crystal, system, method, remark, result
"dissociative electron ionisation of an isolated OsOCl4 molecule giving neutral OsCl4, O⁺ and 2 outgoing electrons", -, r2SCAN-D4//ωB97X-D3(BJ), not checked against measurements; a ground state's spin is unsure, 0 K thermochemical limit for the reaction 18.59 eV
SiO2 on relaxed Si0.75Ge0.25(001), Si atom (bonded to 4 O at 1.60 to 1.62 Å; 5.6 Å into the amorphous SiO2 from the interface) in a stack, r2SCAN ΔSCF on HSE06 geometries, atoms' shifts narrowly missed their lab check; one small model of the interface; the alloy is an ordered stand-in; the frozen core made Si's shifts 12% too large in test molecules; includes this model's interface dipole, Si 2p chemical shift from the average binding energy in the bulk-like region of the Si0.75Ge0.25 4.23 eV
bare Pt(111), "one impact of a neutral 4 eV Xe atom, incident at 45° from the normal, on a line that passes 1.71 Å from Pt at the top and 0.47 Å from Pt at the top, slab at 0 K", r2SCAN molecular dynamics, "one trajectory, not a mean", d_max(Xe) below the top atom of the target (negative above it) -2.07 Å; projectile–Pt d_min over the whole run 2.33 Å; peak recoil kinetic energy of any single Pt atom in the slab 0.49 eV
amorphous 5:1:3 indium-gallium-zinc oxide, "O atom (bonded to 3 In and 1 Ga; 3.72 Å from the defect) at interstitial H (charge +1; as a hydroxyl; nearest metals Zn at 2.4 Å, In at 2.5 Å, In at 2.8 Å, In at 3.0 Å and In at 3.1 Å)", HSE06 on r2SCAN geometries, "such values missed their lab check; a learned potential made the glass; the sign means little, as η is near 1", oxygen-17 quadrupolar coupling C_Q -2.71 MHz
amorphous In-Ga-Zn oxide (In:Ga:Zn = 3:1:2), "O atom (bonded to 3 In and 1 Zn; 3.41 Å from the defect) at interstitial H (charge +1; as a hydroxyl; nearest metals In at 2.6 Å, In at 2.6 Å, In at 2.7 Å, In at 3.1 Å and In at 3.3 Å)", LAK on r2SCAN geometries, such values missed their lab check; a learned potential made the glass, oxygen-17 quadrupolar coupling C_Q 3.78 MHz
the aqueous cleavage of the Si-O bond of Si(OH)F2-OSiH3 (a cluster model of SiO2) by HF with H3PO4, "3 further explicit waters, etchant at 1 mol/L, its parts already together, associative path", LC-ωPBE-D3(BJ)/SMD//B3LYP-D4, "this method missed its lab check; in ωB97M-V/SMD it lies below a neighboring minimum, so is no barrier from that side", "relative Gibbs energy of TS2 (hydrogen transfer, 25 °C, separated reactants as zero) 40.5 kJ mol⁻¹; free energy at 25 °C of the third activated complex (cleavage of the Si-O bond) with the separated reactants taken as zero 41.1 kJ mol⁻¹"
single B-for-Co substitution 0.1 Å under the mixed Co–Si termination of CoSi(100), -, RPBE on rescaled rev-vdW-DF2 geometries, the same calculation in rev-vdW-DF2 missed its lab check on pure metals; the clean slab may be magnetic, "incorporation energy of B in place of Co (B supplied by gaseous BH3 minus 3/2 H2, removed atom added to the ferromagnetic Co crystal) 0.57 eV"
gaseous AlH(iBu)⁺, "singlet, cation of: hydrido(isobutyl)aluminium", ωB97X-D3(BJ), -, Hirshfeld charge on Al 0.75 e; charge from Hirshfeld population analysis on the lone H bound to the central Al -0.09 e; Hirshfeld charge on the isobutyl ligand 0.33 e